compound	case	method	remark	result
atomic O on the Si-terminated tetragonal MoSi2(112) surface	the most weakly bound atom of an adsorbed layer of 9.7 O atoms/nm² (8 per cell), with the others left on the surface, most stable site	rev-vdW-DF2	the layer reconstructs the surface, and other reconstructions may be lower; metastable, as a structure with another adatom moved lies lower	O z-coordinate relative to the top atoms of the clean slab (positive towards vacuum) 1.04 Å; nearest-neighbor O–Si distance 1.68 Å; distance between O and its nearest O neighbour in the adsorbed layer 2.57 Å; Bader charge of the oxygen atom -1.58 e
atomic O on the stepped Ir(211) surface	the most weakly bound atom of an adsorbed layer of 15.1 O atoms/nm² (11 per cell), with the others left on the surface, most stable site	rev-vdW-DF2	-	O z-coordinate relative to the top atoms of the clean slab (positive towards vacuum) 0.81 Å; nearest-neighbor O–Ir distance 2.01 Å; distance between O and its nearest O neighbour in the adsorbed layer 2.68 Å; Bader charge of the oxygen atom -0.64 e